[PET-OMat-S (machine-learned potential)] AlFe₃Sc₂ (P6₃/mmc, no. 194) (remark: without LO-TO splitting): top optical phonon = 355 cm-1
[PET-OMat-S (machine-learned potential)] CrV₃ (P4/mmm, no. 123) (remark: without LO-TO splitting): top optical phonon = 296 cm-1
[MACE-MPA-0 (machine-learned potential)] Ga₃NPSb (Cm, no. 8) (remark: without LO-TO splitting): top optical phonon = 401 cm-1
[DFT (PBEsol)] RhSrO₆At (P312, no. 149) (remark: without LO-TO splitting): top optical phonon = 634 cm-1
[MACE-MPA-0 (machine-learned potential)] gallium tantalate (Pbcn, no. 60) (remark: without LO-TO splitting): top optical phonon = 807 cm-1
[DFT (PBEsol)] Nb2IrSi2 (P4/mbm) (remark: without LO-TO splitting): top optical phonon = 478 cm-1
[SevenNet-l3i5 (machine-learned potential)] Al₂CoRh (Fm3̄m, no. 225) (remark: without LO-TO splitting): top optical phonon = 298 cm-1
[DFT (PBEsol)] ZnPt₅Mn₂ (Pbam, no. 55) (remark: without LO-TO splitting): top optical phonon = 227 cm-1
[DFT (PBEsol)] Ag₃La₅ (P4/mmm, no. 123) (remark: without LO-TO splitting): top optical phonon = 106 cm-1
[DFT (PBEsol)] Ti₂ScN₂ (Immm, no. 71) (remark: without LO-TO splitting): top optical phonon = 585 cm-1
[DFT (PBEsol)] RhTeS₂ (R3̄m, no. 166) (remark: without LO-TO splitting): top optical phonon = 361 cm-1
[DFT (PBEsol)] Ni₇Pd₃ (C2/m, no. 12) (remark: without LO-TO splitting): top optical phonon = 275 cm-1
[PET-OMAD-S (machine-learned potential)] BiIrSc (F4̄3m, no. 216) (remark: without LO-TO splitting): top optical phonon = 201 cm-1
[PET-OMAD-S (machine-learned potential)] Al₃Ga₈ (C2/m, no. 12) (remark: doubtful: it relaxed to a cell whose proportions differ from the given one's by over 8%; without LO-TO splitting): top optical phonon = 205 cm-1
[DFT (PBEsol)] Mg2Au3Ag4 (C2/m) (remark: without LO-TO splitting): top optical phonon = 238 cm-1
[DFT (PBEsol)] TiNb3Ga2 (Cmmm) (remark: without LO-TO splitting): top optical phonon = 287 cm-1